Computed values

Within DFT-LDA, Bi3GaO [Pm-3m, No. 221] is found to have a frequency of the lowest Γ-point optical mode (negative values denote imaginary frequencies) of -40.00 cm⁻¹.

cubic ZnS (ε_biax = -0.5% in the (111) plane) was studied in DFT-LDA, where its strain energy E_s equals 0.487 meV/atom and its half-trace of the in-plane stress tensor (compression negative) equals -0.820 GPa.